Calculated properties

When cubic TaZrSr2O6 [Fm-3m] is calculated with r²SCAN, the density of states within about 0.4 eV of the Fermi energy is 0.189 states/eV per atom, the isotropic shear modulus μ (Hill approximation) is 86.18 GPa, the polycrystalline Young's modulus (Hill) is 223.2 GPa, the single-crystal elastic constant C11 is 369.9 GPa, the single-crystal elastic constant C12 is 86.69 GPa and the single-crystal elastic constant C44 is 61.08 GPa.

We ran HSE on Mg replacing Ag (5-fold site) in triclinic Mo2Ag2O7 [P-1] (1 in 8) and found that its ΔE_sub is -3.53 eV.

We ran r2SCAN+D3(BJ) on monoclinic Ta2Sr2O7 (110) [C2/m] (5.6 Å film) and found that its ionization potential (IP) is 6.67 eV.

We ran DFT-LDA on the (100) surface of AgIn8 [I4/mmm] (9.8 Å film) (remark: doubtful: it includes the strain energy of another functional's geometry) and found that its surface energy σ is 0.49 J m-2.

We ran BEEF-vdW on Cu replacing Ru (site 2 of 3) in monoclinic Al7Rh2Ru5 [P2/m] (1 in 10) and found that its density of states within about 0.4 eV of the Fermi energy is 0.539 states/eV per atom.

When the (100) surface of TaIrZn2 [I-4m2] (8.3 Å film) is calculated with r2SCAN+D3(BJ)+SOC, the surface energy σ is 2.53 J m-2.

When rhombohedral Sn6CuNi [R-3] is calculated with r²SCAN (remark: doubtful), the density of states within about 0.2 eV of the Fermi energy is 0.350 states/eV per atom.

We ran r²SCAN on tetragonal ordered Mg0.25Cd0.25Zn0.25Hg0.25S [I-4] and found that its θD from elastic constants is 247.5 K.